Computed values

r2SCAN run on W3MnIr4 (I4/mmm) finished: ⟨V_Bader⟩(W) = 13.1 Å3, ⟨V_Bader⟩(Mn) = 9.7 Å3, ⟨V_Bader⟩(Ir) = 16.9 Å3
r2SCAN run on AlCuPd6 (P4/mmm, no. 123) finished: ⟨V_Bader⟩(Pd) = 16.1 Å3, ⟨V_Bader⟩(Cu) = 11.4 Å3, ⟨V_Bader⟩(Al) = 6.8 Å3
r2SCAN run on CuRb4F7 (C2/m, no. 12) finished: ⟨V_Bader⟩(Rb) = 25.8 Å3, ⟨V_Bader⟩(Cu) = 7.2 Å3, ⟨V_Bader⟩(F) = 16.0 Å3
r2SCAN run on SnRh3Mg2 (P-3m1, no. 164) finished: ⟨V_Bader⟩(Mg) = 5.1 Å3, ⟨V_Bader⟩(Rh) = 21.6 Å3, ⟨V_Bader⟩(Sn) = 16.2 Å3
r2SCAN+rVV10 run on Ag8SrTe6 (R-3, no. 148) finished: ⟨V_Bader⟩(Ag) = 20.0 Å3, ⟨V_Bader⟩(Sr) = 19.6 Å3, ⟨V_Bader⟩(Te) = 36.5 Å3
r2SCAN run on NiSi2P3 (Imm2, no. 44) finished: ⟨V_Bader⟩(Ni) = 13.6 Å3, ⟨V_Bader⟩(Si) = 9.0 Å3, ⟨V_Bader⟩(P) = 23.7 Å3
r2SCAN run on BiCaO2F (P21/m, no. 11) finished: ⟨V_Bader⟩(Ca) = 12.3 Å3, ⟨V_Bader⟩(Bi) = 23.3 Å3, ⟨V_Bader⟩(O) = 15.4 Å3, ⟨V_Bader⟩(F) = 17.8 Å3
r2SCAN run on AuBi2O5 (P4/ncc, no. 130) finished: ⟨V_Bader⟩(Bi) = 16.2 Å3, ⟨V_Bader⟩(Au) = 14.8 Å3, ⟨V_Bader⟩(O) = 12.2 Å3
r2SCAN run on K2NaIrH6 (Fm-3m) finished: ⟨V_Bader⟩(K) = 19.8 Å3, ⟨V_Bader⟩(Na) = 10.2 Å3, ⟨V_Bader⟩(Ir) = 20.4 Å3, ⟨V_Bader⟩(H) = 9.8 Å3
r2SCAN run on IrRuCaB2 (I-4m2, no. 119) finished: ⟨V_Bader⟩(Ca) = 13.8 Å3, ⟨V_Bader⟩(Ru) = 19.0 Å3, ⟨V_Bader⟩(Ir) = 21.7 Å3, ⟨V_Bader⟩(B) = 11.3 Å3
r2SCAN run on RhFeSrSi2 (I-4m2, no. 119) finished: ⟨V_Bader⟩(Sr) = 17.2 Å3, ⟨V_Bader⟩(Fe) = 14.1 Å3, ⟨V_Bader⟩(Rh) = 20.9 Å3, ⟨V_Bader⟩(Si) = 18.0 Å3
r2SCAN run on Y4Ge7 (C2221) finished: ⟨V_Bader⟩(Y) = 16.3 Å3, ⟨V_Bader⟩(Ge) = 24.2 Å3
r2SCAN run on Al2Zn5Ag4 (P2/m, no. 10) finished: ⟨V_Bader⟩(Ag) = 19.3 Å3, ⟨V_Bader⟩(Zn) = 15.7 Å3, ⟨V_Bader⟩(Al) = 12.2 Å3
r2SCAN+rVV10 run on C6H4B2O4 (Pbca) finished: ⟨V_Bader⟩(C) = 9.6 Å3, ⟨V_Bader⟩(H) = 9.2 Å3, ⟨V_Bader⟩(B) = 2.3 Å3, ⟨V_Bader⟩(O) = 14.7 Å3
r2SCAN run on ZnLa5Ge2 (I4/mcm, no. 140) finished: ⟨V_Bader⟩(La) = 28.1 Å3, ⟨V_Bader⟩(Zn) = 33.7 Å3, ⟨V_Bader⟩(Ge) = 30.4 Å3
r2SCAN run on Ti6SnSb (Amm2) finished: ⟨V_Bader⟩(Ti) = 14.3 Å3, ⟨V_Bader⟩(Sn) = 28.3 Å3, ⟨V_Bader⟩(Sb) = 28.9 Å3
r2SCAN run on Ga2CoTa3C (Fd-3m, no. 227) finished: ⟨V_Bader⟩(Ta) = 14.0 Å3, ⟨V_Bader⟩(Co) = 13.7 Å3, ⟨V_Bader⟩(Ga) = 14.2 Å3, ⟨V_Bader⟩(C) = 10.9 Å3
r2SCAN run on PtIn (P63/mmc) finished: ⟨V_Bader⟩(Pt) = 23.2 Å3, ⟨V_Bader⟩(In) = 17.4 Å3
r2SCAN run on La3Pt4Cu2 (C2/m) finished: ⟨V_Bader⟩(La) = 20.8 Å3, ⟨V_Bader⟩(Pt) = 25.8 Å3, ⟨V_Bader⟩(Cu) = 15.9 Å3
r2SCAN run on InAgCa (Pnma, no. 62) finished: ⟨V_Bader⟩(Ca) = 15.3 Å3, ⟨V_Bader⟩(Ag) = 29.1 Å3, ⟨V_Bader⟩(In) = 29.2 Å3
r2SCAN run on NiNb4B (P4/mcc, no. 124) finished: ⟨V_Bader⟩(Nb) = 15.4 Å3, ⟨V_Bader⟩(Ni) = 14.6 Å3, ⟨V_Bader⟩(B) = 11.6 Å3
r2SCAN run on RhMg2Ca6 (Fm-3m, no. 225) finished: ⟨V_Bader⟩(Ca) = 21.1 Å3, ⟨V_Bader⟩(Mg) = 63.8 Å3, ⟨V_Bader⟩(Rh) = 47.6 Å3
r2SCAN run on Zn2GeSe4 (I-4, no. 82) finished: ⟨V_Bader⟩(Zn) = 14.8 Å3, ⟨V_Bader⟩(Ge) = 15.9 Å3, ⟨V_Bader⟩(Se) = 30.4 Å3
r2SCAN run on In5Mg6Ge (P2/m, no. 10) finished: ⟨V_Bader⟩(Mg) = 7.8 Å3, ⟨V_Bader⟩(In) = 36.6 Å3, ⟨V_Bader⟩(Ge) = 34.9 Å3
r2SCAN run on Li3ErAs2 (P-3m1) finished: ⟨V_Bader⟩(Li) = 3.5 Å3, ⟨V_Bader⟩(Er) = 16.4 Å3, ⟨V_Bader⟩(As) = 37.8 Å3
r2SCAN+rVV10 run on LiGaN4H8 (P21, no. 4) finished: ⟨V_Bader⟩(Li) = 3.2 Å3, ⟨V_Bader⟩(Ga) = 10.4 Å3, ⟨V_Bader⟩(N) = 17.9 Å3, ⟨V_Bader⟩(H) = 4.2 Å3
r2SCAN run on Ga3Cu8La3 (C2/m, no. 12) finished: ⟨V_Bader⟩(La) = 21.6 Å3, ⟨V_Bader⟩(Cu) = 16.2 Å3, ⟨V_Bader⟩(Ga) = 18.3 Å3
r2SCAN run on Ga5AuSc6 (Cmmm, no. 65) finished: ⟨V_Bader⟩(Sc) = 12.0 Å3, ⟨V_Bader⟩(Au) = 28.4 Å3, ⟨V_Bader⟩(Ga) = 25.2 Å3
r2SCAN run on RuMnP (Pnma, no. 62) finished: ⟨V_Bader⟩(Mn) = 10.8 Å3, ⟨V_Bader⟩(Ru) = 15.3 Å3, ⟨V_Bader⟩(P) = 14.3 Å3
r2SCAN run on LaCaBaSbO6 (P-1, no. 2) finished: ⟨V_Bader⟩(Ba) = 22.4 Å3, ⟨V_Bader⟩(Ca) = 13.5 Å3, ⟨V_Bader⟩(La) = 18.0 Å3, ⟨V_Bader⟩(Sb) = 9.1 Å3, ⟨V_Bader⟩(O) = 14.9 Å3
r2SCAN+U run on UK3Ge2O8 (P-3m1, no. 164) finished: ⟨V_Bader⟩(K) = 19.2 Å3, ⟨V_Bader⟩(U) = 15.1 Å3, ⟨V_Bader⟩(Ge) = 8.4 Å3, ⟨V_Bader⟩(O) = 16.9 Å3
r2SCAN run on AgSn2P3O12 (R-3, no. 148) finished: ⟨V_Bader⟩(Ag) = 21.4 Å3, ⟨V_Bader⟩(Sn) = 9.4 Å3, ⟨V_Bader⟩(P) = 2.7 Å3, ⟨V_Bader⟩(O) = 15.7 Å3